Calculated properties

* CoAuS₂ in P6₃/mmc, hexagonal, (112̄0) facet, film thickness 8.3 Å: DFT (PBEsol) E_surf 0.9 J/m^2
* ordered Zr₀.₅Ti₀.₅Se₂ in P2/m, monoclinic, substitutional As on the Se site (next to 1 Ti and 2 Zr), 1 of 16 replaced: r2SCAN+D3(BJ) energy of substitution 1.9 eV